Simulation summary

Q: What does revTPSS give for Ta₂W₃N₅ (Cm) (+1.5% isotropic strain within the (010) plane)?
A: The mean density of states in a window of roughly ±0.2 eV centred on E_F is 0.435 states/eV per atom.

Task: estimate the RPBE result for rock-salt ErSb (+2% biaxial strain in (111), no Poisson relaxation).
Answer: mean density of states in a window of roughly ±0.2 eV centred on E_F 7.462 states/eV per atom, average v_F 0.396 10⁵ m/s, spin polarization near the Fermi level -96.08 % and largest local magnetic moment (spin contribution) 2.638 Bohr magnetons
Measurements on unstrained ErSb (Fm-3m) find an ordered moment of 7 μB (for Er).

Task: estimate the PBE+D3 result for KInOSe (Pmm2) (+2.4% uniaxial strain along [100]).
Answer: mean density of states in a window of roughly ±0.2 eV centred on E_F 0.112 states/eV per atom

Q: What does GFN1-xTB (tight binding) give for SiC (R3m) (remark: doubtful: it relaxed to a cell whose proportions differ from the given one's by over 8%)?
A: The mean density of states in a window of roughly ±0.2 eV centred on E_F is 0.240 states/eV per atom.

Task: estimate the rev-vdW-DF2 result for Li₂AuSn (F-43m) (+2.4% biaxial strain in (111), no Poisson relaxation).
Answer: mean density of states in a window of roughly ±0.2 eV centred on E_F 0.267 states/eV per atom, average v_F 10.13 10⁵ m/s, strain energy 8.678 meV per atom and mean in-plane stress (negative in compression) 3.090 GPa

Q: What does AM05 give for PtPd₂NiSi₄ (Pm)?
A: The mean density of states in a window of roughly ±0.2 eV centred on E_F is 0.263 states/eV per atom.

Task: estimate the GGA-PBE result for Ni₂AsBi (P-6m2).
Answer: mean density of states in a window of roughly ±0.2 eV centred on E_F 0.617 states/eV per atom and average v_F 5.492 10⁵ m/s

Task: estimate the rev-vdW-DF2 result for Mo3Se4Te2 (P-3m1) (remark: doubtful).
Answer: mean density of states in a window of roughly ±0.2 eV centred on E_F 0.311 states/eV per atom

Q: What does LDA give for FeCo₇ (P4/mmm)?
A: The mean density of states in a window of roughly ±0.2 eV centred on E_F is 1.253 states/eV per atom, the spin polarization near the Fermi level is -49.22 % and the largest local magnetic moment (spin contribution) is 2.447 Bohr magnetons.

Q: What does vdW-DF-cx give for ZnIn (Pmma) (on the lattice of MgZn)?
A: The mean density of states in a window of roughly ±0.2 eV centred on E_F is 0.369 states/eV per atom.

Task: estimate the GGA-PBEsol result for Cu₂NiPbS₄ (I-4) (uniaxial strain ε = +1.6% along [001]).
Answer: mean density of states in a window of roughly ±0.2 eV centred on E_F 0.703 states/eV per atom

Task: estimate the SCAN result for ordered Sn₀.₂₅Si₀.₂₅Ge₀.₅ (R3m).
Answer: mean density of states in a window of roughly ±0.2 eV centred on E_F 0.030 states/eV per atom

Q: What does r²SCAN give for GeIn₂Te₄ (R3m)?
A: The mean density of states in a window of roughly ±0.2 eV centred on E_F is 0.214 states/eV per atom.

Q: What does LAK give for W3Ge2Si4 (Cm) (remark: doubtful)?
A: The mean density of states in a window of roughly ±0.2 eV centred on E_F is 0.073 states/eV per atom.

Q: What does r²SCAN give for Ag₂CuSn (Pm)?
A: The mean density of states in a window of roughly ±0.2 eV centred on E_F is 0.262 states/eV per atom.

Q: What does rev-vdW-DF2 give for BAl₂N₂As (I-4m2)?
A: The mean density of states in a window of roughly ±0.2 eV centred on E_F is 0.265 states/eV per atom.